Simulation summary

An O atom (neighbours Zn at 2.03 Å (which has 4 O), In at 2.14 Å (5 O), In at 2.16 Å (5 O), In at 2.20 Å (6 O)) in InGaZnO₄ quenched into the amorphous state at 3 K ps⁻¹ (pristine, quenched model 2) was studied in r2SCAN ΔSCF (remark: not checked against measurements; a learned potential made the glass), where its O 1s XPS binding energy shift vs. the mean over O atoms in the defect-free film equals 0.51 eV.